Simulation summary

compound, case, method, remark, result
AlN, "Be_Al-Hf_Al associate, net charge 0 e", DFT-r2SCAN, -, q_Bader(Al) for one atom 3.7 Å from the defect center 2.39 e; ⟨q_Bader⟩ over 2 Al atoms at 4.0 Å from the defect centre 2.40 e; ⟨q_Bader⟩ over 2 Al atoms at 4.3 Å from the defect centre 2.40 e
"hydroxylated anatase TiO2(001), with 4.7 terminal OH per nm²", "Al atom (in C2H6Al; bonded to 2 C, and to 2 O of the surface) of the adsorbed product of the step O-H* + AlMe3 → O-AlMe2* + CH4, coverage 0.78 per nm²", r2SCAN on r2SCAN+rVV10 geometries, the real surface's full reconstruction is left out; the product may have lower forms, "ground-state partial charge on Al from Bader analysis 2.36 e; Bader charge of Al with the core hole (hole charge included) 2.57 e; ΔN_Bader of the adsorbate (core-hole state minus ground state, overestimates charge transfer) 0.26"
bare Ir(111) surface, "Al atom (bonded to 3 N, and to Ir of the surface) of intact adsorbed Al(NMe2)3, areal coverage of 0.98 per square nanometer", r2SCAN on r2SCAN+rVV10 geometries, -, "ground-state partial charge on Al from Bader analysis 2.35 e; Bader charge of Al with the core hole (hole charge included) 2.19 e; ΔN_Bader of the adsorbate (core-hole state minus ground state, overestimates charge transfer) 1.10"
rhombohedral LaAlO₃, "Mg_Al-Hᵢ associate, charge -2, atom: Al with 6 O at 1.83 to 1.93 Å, 2.8 Å from the defect", DFT-r2SCAN, -, ground-state q_Bader(Al) 2.51 e; defect-induced change in the Bader charge on aluminum -0.01 e